Ca$_2$W$_2$N$_5$ (C2/m) by DFT-PBEsol -> lowest zone-centre optic mode frequency (negative when imaginary) 78.96 cm-1
Ti$_5$InBi$_2$ (I4/mcm) by SevenNet-0 (machine-learned potential) -> lowest zone-centre optic mode frequency (negative when imaginary) -31.05 cm-1
Ba$_3$Ti$_2$O$_6$ (I4/mmm) by SevenNet-l3i5 (machine-learned potential) -> lowest zone-centre optic mode frequency (negative when imaginary) 64.74 cm-1
YIr$_2$GaSi (P4/nmm) by PET-OMat-S (machine-learned potential) -> lowest zone-centre optic mode frequency (negative when imaginary) 53.34 cm-1
Nb$_5$Mo$_4$ (I4/mmm) by DFT-PBEsol -> lowest zone-centre optic mode frequency (negative when imaginary) 136.6 cm-1
MgZrSe$_2$ (P6$_3$/mmc) by SevenNet-l3i5+D3(BJ) (machine-learned potential) -> lowest zone-centre optic mode frequency (negative when imaginary) 55.56 cm-1
La$_3$Pt$_3$Ni (Imm2) by DFT-PBEsol -> lowest zone-centre optic mode frequency (negative when imaginary) 38.07 cm-1
MgPd6Zn5 (Cmmm) by PET-OMAD-S (machine-learned potential) -> lowest zone-centre optic mode frequency (negative when imaginary) 93.52 cm-1
RhAl$_3$ (P6$_3$/mmc) by DFT-PBEsol -> lowest zone-centre optic mode frequency (negative when imaginary) 87.14 cm-1
Zr$_2$RhNi$_6$ (C2/m) by DFT-PBEsol -> lowest zone-centre optic mode frequency (negative when imaginary) 62.01 cm-1
Cd$_2$HgO$_3$ (Imm2) by DFT-PBEsol -> lowest zone-centre optic mode frequency (negative when imaginary) 29.72 cm-1
BaMgAg (Pnma) by DFT-PBEsol -> lowest zone-centre optic mode frequency (negative when imaginary) 41.59 cm-1
Fe$_5$PtPdNi$_3$ (P4mm) by DFT-PBEsol -> lowest zone-centre optic mode frequency (negative when imaginary) 58.47 cm-1
Sc$_5$GeSe$_5$ (C2/m) by DFT-PBEsol -> lowest zone-centre optic mode frequency (negative when imaginary) 76.21 cm-1
RbScTe$_2$ (P6$_3$/mmc) by MACE-MPA-0+D3(BJ) (machine-learned potential) -> lowest zone-centre optic mode frequency (negative when imaginary) 32.60 cm-1
In$_8$Sn$_3$ (C2/m) by MACE-MPA-0 (machine-learned potential) (remark: doubtful: it relaxed to a cell whose proportions differ from the given one's by over 8%) -> lowest zone-centre optic mode frequency (negative when imaginary) 20.84 cm-1
V$_5$GaAl$_2$ (I4/mmm) by DFT-PBEsol -> lowest zone-centre optic mode frequency (negative when imaginary) 151.9 cm-1
Hf$_2$NbC$_3$ (P$\bar{3}$m1) by SevenNet-l3i5 (machine-learned potential) -> lowest zone-centre optic mode frequency (negative when imaginary) 103.0 cm-1
Ga5PAs4 (Imm2) by DFT-PBEsol -> lowest zone-centre optic mode frequency (negative when imaginary) 65.37 cm-1
TaPd$_5$Zn$_4$ (P4/mmm) by PET-MAD-S 1.6 (machine-learned potential) -> lowest zone-centre optic mode frequency (negative when imaginary) 49.42 cm-1
LaNbMnGe2 (I-4m2) by DFT-PBEsol -> lowest zone-centre optic mode frequency (negative when imaginary) 109.4 cm-1
Ti$_6$MoCu (I4/mmm) by EAM (force field) (remark: doubtful: it relaxed to a cell whose proportions differ from the given one's by over 8%) -> lowest zone-centre optic mode frequency (negative when imaginary) 127.3 cm-1
TiVZn4 (P4/mmm) by DFT-PBEsol -> lowest zone-centre optic mode frequency (negative when imaginary) 100.2 cm-1
Zr$_2$Ti$_2$C$_3$ (C2/m) by PET-OMat-S (machine-learned potential) -> lowest zone-centre optic mode frequency (negative when imaginary) 187.1 cm-1
WRu5 (P-62m) by DFT-PBEsol -> lowest zone-centre optic mode frequency (negative when imaginary) 144.2 cm-1
FePt$_2$Au (R$\bar{3}$m) by DFT-PBEsol -> lowest zone-centre optic mode frequency (negative when imaginary) 42.85 cm-1
CaIrInGa$_2$Al (Pmma) by DFT-PBEsol -> lowest zone-centre optic mode frequency (negative when imaginary) 53.20 cm-1
Cd$_4$ZnSeTe$_4$ (Cm) by Stillinger-Weber (force field) -> lowest zone-centre optic mode frequency (negative when imaginary) 57.18 cm-1
La$_2$WN$_4$ (Fddd) by DFT-PBEsol -> lowest zone-centre optic mode frequency (negative when imaginary) 60.67 cm-1
Hf$_2$Nb$_2$CN$_3$ (P2/m) by DFT-PBEsol -> lowest zone-centre optic mode frequency (negative when imaginary) 148.0 cm-1
Ta$_8$Nb (I4/mmm) by DFT-PBEsol -> lowest zone-centre optic mode frequency (negative when imaginary) 80.32 cm-1
SrZnGa (P6$_3$/mmc) by PET-OMat-S (machine-learned potential) (remark: doubtful: it relaxed to a cell whose proportions differ from the given one's by over 8%) -> lowest zone-centre optic mode frequency (negative when imaginary) 59.14 cm-1